Calculated properties

With transition-state theory on r²SCAN+rVV10, we obtain for a single adatom of Ta at a step of type A (square microfacet) on Re(0001) (remark: this method missed its lab check on barriers) a hop frequency per pathway along the bottom of the step at 25 °C of 350 s⁻¹, a hop frequency per pathway along the bottom of the step at 100 °C of 35000 s⁻¹, a hop frequency per pathway along the bottom of the step at 250 °C of 6.5e+06 s⁻¹ and a hop frequency per pathway along the bottom of the step at 400 °C of 1.2e+08 s⁻¹. With harmonic transition-state theory on r²SCAN+rVV10//rev-vdW-DF2, we obtain for the surface step Ir(acac)3* + O* → Ir(acac)2* + CH3C(O)2CHC(CH3)O* on the iridium (100) surface (acac: acetylacetonate) (remark: the same calculation in rev-vdW-DF2 missed its lab check on barriers; the saddle is only one stage's, and another may be higher; DFT didn't follow the whole path) a log₁₀(k_1/s⁻¹), forward step, per site with θ = 1 for each adsorbed reactant, T = 200 °C of -3.0, a log₁₀(k_1/s⁻¹), forward step, per site with θ = 1 for each adsorbed reactant, T = 300 °C of -0.1, a log₁₀(k_1/s⁻¹), forward step, per site with θ = 1 for each adsorbed reactant, T = 400 °C of 1.9 and a log10 of the backward rate constant in site⁻¹ s⁻¹ at 300 °C and unit coverages of -19.1. Calculations on a Zn atom (with a share of the trapped electrons; neighbours O at 1.97, 1.99 and 2.07 Å; nearest metal Zn at 2.51 Å; 1.59 Å from the defect) at an O vacancy (charge 0; the missing O was bonded to 4 Zn; nearest metals Zn at 1.6 Å, Zn at 1.8 Å, Zn at 1.8 Å, Zn at 2.2 Å and Zn at 2.7 Å) in a-InZnO (In:Zn = 1:5) with r²SCAN ΔSCF (remark: not checked against measurements; a learned potential made the glass; it may ionize in a larger cell) yield a Zn 2p binding energy relative to the average for zinc in the defect-free film of 0.09 eV. Calculations on Pd in place of one Si atom 3.3 Å below the Ni/Si-terminated NiSi(010) surface (axes b < a < c) with rev-vdW-DF2 (remark: this method missed its lab check on pure metals) yield an E_sub (Pd replacing Si, solid Pd and Si as references) of 1.01 eV and a solute segregation energy (zero at the corresponding site 5.0 Å deep, negative where this site is more stable) of -0.44 eV. With HSE06 ΔSCF on r²SCAN geometries, we obtain for a Ga atom (with a share of the trapped electrons; neighbours O at 1.85, 1.89 and 2.00 Å; nearest metal Ga at 2.56 Å; 1.57 Å from the defect) at an O vacancy (charge 0; the missing O was bonded to 1 In, 2 Ga and 1 Zn; nearest metals Ga at 1.6 Å, Ga at 1.6 Å, In at 2.2 Å, Zn at 2.4 Å and In at 3.7 Å) in amorphous oxide with a metal composition of In:Ga:Zn = 2:1:1 (remark: not checked against measurements; a learned potential made the glass) a Ga 2p binding energy relative to the average for gallium in the defect-free film of 0.04 eV. With LAK on r²SCAN geometries, we obtain for an In atom (bonded to 5 O; 2.87 Å from the defect) at an O vacancy holding two H (charge 0; as two H on metals; the missing O was bonded to 2 In, 1 Ga and 1 Zn; nearest metals Zn at 2.1 Å, Ga at 2.1 Å, In at 2.2 Å, In at 2.3 Å and In at 3.4 Å) in amorphous oxide with a metal composition of In:Ga:Zn = 5:1:3 (remark: such values missed their lab check, which had only other elements; a learned potential made the glass; the sign means little, as η is near 1) a ¹¹⁵In quadrupole coupling C_Q (eQV_zz/h) of -220 MHz. Calculations on a C_O center in HfZrO4 (HZO) (Pc, No. 7) (at an O site coordinated by 2 Hf and 2 Zr (mean distance 2.19 Å), magnetic moment 1 μB in charge state -1 and 0 μB in charge state -2) with HSE06 (remark: one charge is never the lowest (negative U); the host also self-traps holes; such barriers missed their lab check, and real ones can be far lower) yield an E_b (Marcus), hole capture, q = -2 of 0.87 eV. Calculations on the reaction Ti(NH2)CpCl3* → Ti(HCl)Cp(NH)Cl2* on N/Ti-terminated TiN(100) with RPBE//rev-vdW-DF2 (remark: this method puts whole depositions too far uphill; a bond is so stretched that an adsorbate may be little more than its pieces) yield an energy change of the surface reaction, each species adsorbed on its own of 2.22 eV. Calculations on an ordered monolayer of the silanetriol C11H27NO3Si (O-H* + R-Si(OH)3 → O-Si(OH)2R* + H2O, R = 11-aminoundecyl) on hydroxyl-covered (0001) plane of α-phase Al2O3 with 15.3 × 10¹⁴ bridging OH groups per cm² (molecules packed at 5.11 per nm², 1 to a cell) with rev-vdW-DF2 (remark: the silanes aren't cross-linked) yield a tail gauche bond count of 0 per cell, a mean molecule–substrate bond count of 1 per molecule and a bond length between the molecule's anchoring Si atom and the substrate O of 1.66 Å. With r²SCAN with half a core hole, we obtain for an O atom (neighbours Ga at 1.84 Å (which has 4 O), Ga at 1.89 Å (4 O), Ga at 1.90 Å (4 O)) in amorphous In-Ga-Zn oxide (In:Ga:Zn = 1:4:1) (defect-free, quenched sample 8, 1 eV broadening, energy scale calibrated to ZnO's measured peak) (remark: not checked against measurements; a learned potential made the glass) an O K-edge absorption cross section at the 1st of 3 peaks of 1.32 Mb, an O K-edge XAS intensity at the top of peak 2 of 3 (as a cross section) of 1.21 Mb and a photoabsorption cross-section σ at the 3rd of 3 O K-edge peaks of 0.40 Mb. With r²SCAN+rVV10, we obtain for the reaction PH3(g) + Cl* → PH2* + HCl(g) (exchange with a surface group; the two bonds swap partners) at a surface Ge atom on chlorine-passivated germanium (001) surface with 2×1 periodicity (2.56 nm² surface cell) (remark: not checked against measurements) an energy barrier measured from the adsorbed state of 0.45 eV, an E_TS relative to separated reactants of 0.32 eV, a ΔE‡_rev (adsorbed products) of 0.28 eV and a maximum uphill energy along the full pathway through desorption, from any state to any later one of 0.45 eV. Calculations on the abstraction reaction ZrCl4 + GeH3 → ZrCl3 + GeH3Cl in the gas phase with transition-state theory with Eckart tunneling on CCSD(T)//ωB97X-D3(BJ) (remark: not checked against measurements; its basis overbinds saddles with such heavy atoms, so the barrier is probably too low) yield a log10 k_HPL at 100 °C (k in cm³/molecule/s) of -20.8, a log10 k_HPL at 200 °C (k in cm³/molecule/s) of -19.2, a log10 k_HPL at 300 °C (k in cm³/molecule/s) of -18.1 and a log10 k_HPL at 400 °C (k in cm³/molecule/s) of -17.3. Calculations on a Fe_Si center in hafnon (hafnium orthosilicate) with r2SCAN yield an unpaired electron number in the q = +2 state of 2, an unpaired electron number in the q = +1 state of 3, an unpaired electron number in the q = 0 state of 4, an unpaired electron number in the q = -1 state of 5, an unpaired electron number in the q = -2 state of 4 and an unpaired electron number in the q = -3 state of 3. Calculations on the reaction Hf(CH3)Cp2* → HfCp2* + CH3* on Si-terminated HfSi(210) (axes b < c < a) with rev-vdW-DF2 (remark: this method puts whole depositions too far uphill) yield an energy change of the surface reaction, each species adsorbed on its own of 0.72 eV. With PBEsol, we obtain for strontium-doped Hf0.5Zr0.5O2 in the polar Pca2_1 phase, Sr on 6.25% of cation sites with compensating V_O on 3.12% of O sites (Hf15Zr15Sr2O62 SQS (one configuration), (001) film strained biaxially by -2%, collective polarization reversal with role reversal of polar and spacer layers) (remark: not checked against measurements) a switching barrier E_b of 67.1 meV per formula unit, an end-point energy difference of the switching path (final minus initial) at fixed dopant arrangement of 65.1 meV per formula unit and a P_s along c (ΔP/2) of 51.8 μC cm⁻². With r²SCAN+rVV10, we obtain for wurtzite ZnO alloyed with Be, 4 Be for Zn in 16 formula units (one quasi-random structure, cell and atomic positions fully optimized) (remark: not checked against measurements; the rock-salt cell is probably only metastable; the rock-salt cell is far from its ideal form; functionals give different forms of the rock-salt cell; the wurtzite cell's phonons weren't tested) an energy relative to the rock-salt phase of -285.5 meV per formula unit. With HSE06, we obtain for O on C's site next to O on C's site in C (Fd-3m) (charge -1, spin 1/2, about Cs symmetry) a sum of C atomic spin populations of 0.88 electrons and a sum of O atomic spin populations of 0.12 electrons. With rev-vdW-DF2//r²SCAN+rVV10, we obtain for the reaction In(OiPr)* + 2 F* → In vacancy + InF2(OiPr)(g) at a top In atom (originally bonded to 3 O and 3 F) on fluorinated (111)-oriented slab of bixbyite In2O3 with 3.4 × 10¹⁴ fluorine atoms per cm² (1.78 nm² surface cell) (remark: not checked against measurements) an energy change on desorption of the etch product of 5.86 eV. With HSE06, we obtain for the (Ge_Si–V_N) defect complex in beta-silicon nitride (P63/m, No. 176) (charge-state-specific ground-state geometry) (remark: its two charges lie on unlike sites or axes; not checked against measurements) a trap level E_t − E_v (+/0) of 2.71 eV, a pressure dependence of the (+1/0) level above E_V, d(E_T − E_V)/dP of -5 meV/GPa and a pressure derivative of the (+1/0) level depth below the conduction-band minimum of 18 meV/GPa. Calculations on an O atom (bonded to 3 In; 1.86 Å from the defect) at interstitial H (charge +1; as a hydroxyl; nearest metals Ga at 2.5 Å, In at 2.7 Å, In at 2.8 Å, Ga at 3.1 Å and In at 3.1 Å) in a-InGaO (In:Ga = 2:1) with r2SCAN (remark: such values missed their lab check; a learned potential made the glass; includes a lasting rearrangement of the glass) yield a C_Q(¹⁷O) of 2.86 MHz and an EFG asymmetry parameter η of 0.18. With r2SCAN, we obtain for amorphous indium hafnium zinc oxide (In:Hf:Zn = 3:1:2 in atomic ratio) with interstitial hydrogen (H attached to Zn (1.65 Å) and a second Zn (1.78 Å), 2.43 Å from the closest O, charge state q = -1) (remark: a learned potential made the glass; this method's wavenumbers just missed their lab check) a harmonic ν_max of H of 1408 1/cm and a net atomic charge of H from Bader analysis of -0.40 e. With r²SCAN+rVV10, we obtain for zinc blende AlN with Mg on 8.33% of the cation sites and Sn on 8.33% of the cation sites (stress-free, one quasi-random Al40Mg4Sn4N48 cell) a cell volume normalised by the number of cation sites of 21.82 Å^3. With DD-PBE0 on HSE06 geometries, we obtain for the (Ba_Hf–V_O) defect complex in monoclinic hafnia (charge +1, spin 1/2, on the O site with 3 Hf at a mean 2.08 Å, about C1 symmetry, nucleus: Hf with 7 O at 2.05 to 2.19 Å, 2.07 Å from the atom with the most spin) (remark: this charge is never the stable one) a Voronoi atomic spin population ρ of -0.020 electrons. With r²SCAN+rVV10, we obtain for the band of the symmetric Co-C stretch of CH bonded to two C and Co (one mode per cell) at the reacting site after the step CoCp(CO)2 → Co(C5H5)(CO)* + CO* on bare Rh(111) (1.0 nm² cell) (remark: such values missed their lab check in r2SCAN+rVV10; the product may have lower forms) an ω_harm of 407 1/cm and a harmonic wavenumber with deuterium substituted for hydrogen of 392 1/cm. Calculations on Ru(CO)4 on the Al/Ru-terminated (110) surface of RuAl with RPBE//rev-vdW-DF2 (remark: the same calculation in rev-vdW-DF2 missed its lab check on binding energies; a bond is so stretched that an adsorbate may be little more than its pieces; a ligand is bound by another atom than usual) yield a harmonic ΔG_ads at 200 °C, 10 Pa of -1.52 eV, a harmonic ΔG_ads at 300 °C, 10 Pa of -1.18 eV and a harmonic ΔG_ads at 400 °C, 10 Pa of -0.84 eV. Calculations on an O atom (bonded to 4 In; 3.03 Å from the defect) at interstitial H (charge -1; as a hydroxyl; nearest metals Zn at 2.5 Å, In at 2.5 Å, Zn at 2.5 Å, In at 2.9 Å and Zn at 3.1 Å) in a-InZnO (In:Zn = 2:1) with r2SCAN (remark: such values missed their lab check; a learned potential made the glass; it may ionize in a larger cell; metals trap two of the electrons, and in HSE06 such forms are almost never as stable as charge +1) yield a C_Q(¹⁷O) of 1.34 MHz and an EFG asymmetry parameter η of 0.61. With r2SCAN, we obtain for Cr on Mg's site in MgZn3Se4 (P-43m) (an ordered alloy) a closest chromium–selenium distance, charge state -1 of 2.55 Å and an off-centre displacement of the Cr atom at charge -1 of 0.01 Å. With r2SCAN, we obtain for a Ge dangling bond (backed by two Ge and one O) with added O near the interface of GeO2 on Ge(001) (0.8 Å deep in Ge, measured from interface 1) (remark: one site in one model; the site was built around H, so may be tight; a lower structure may be missing; the passivant also bonds to other atoms; its depth differs with its charge; not checked against measurements) an oxygen binding energy (positive when bound, relative to the free atom) for a charge-conserving reaction at q = -1 of 5.23 eV, a dissociation energy to release a free O atom with the Fermi level at the VBM of Ge (positive if bound) of 5.18 eV, an energy gained on binding a free oxygen atom when the Fermi level lies at germanium mid-gap of 5.23 eV and a binding energy relative to an isolated O atom with the Fermi level at the Ge conduction band minimum (positive = bound) of 5.23 eV. Calculations on H2 adsorbed on the Si-terminated NiSi2(111) surface precovered with 15.6 Si atoms/nm² (surface cell area 1.15 nm²) with RPBE//rev-vdW-DF2 (remark: the same calculation in rev-vdW-DF2 missed its lab check on clean surfaces) yield an adsorbate binding energy (negative = attractive) of 0.01 eV and a change in adsorbate binding energy from the clean surface (positive = weakened, negative = strengthened) of -0.01 eV. With PBEsol, we obtain for Zr randomly substituted for Si in Zr2Si (dizirconium silicide) (I4/mcm, No. 140) (6.2 defects per 100 lattice sites, i.e. 19% of the Si sublattice) a ρ of 6.30 g/cc and a volumetric strain with respect to the ideal crystal with an equal number of sites (error bar of at least 0.5 percentage points) of 3.4 %. With r2SCAN, we obtain for an In atom (bonded to 5 O; 3.66 Å from the defect) at interstitial H (charge -1; as H on metal; nearest metals Zn at 1.7 Å, In at 1.9 Å, Zn at 2.9 Å, Zn at 3.3 Å and Zn at 3.4 Å) in a-InZnO (In:Zn = 1:1) (remark: not checked against measurements; a learned potential made the glass; usually not the lowest form at this charge; includes a lasting rearrangement of the glass; without the cell's charged background, about 0.2 eV higher per unit of positive charge; with the core hole its sign may differ) an In 1s binding energy shift in the initial-state approximation, relative to the In mean in the pristine film of 0.09 eV and an initial-state ΔBE(In 1s) vs. the same atom without the defect of 0.18 eV. Calculations on an O vacancy near the interface of orthorhombic Hf0.5Zr0.5O2(100) on amorphous Al2O3 (at a depth of 5.1 Å in amorphous Al2O3 from interface 1, 3-fold coordinated by Al) with TASK (remark: one site in one model; a metastable level in HSE06; the same calculation in HSE06 missed its lab check) yield a trap level E_t(+1/0) referenced to E_V of orthorhombic Hf0.5Zr0.5O2 of 3.37 eV.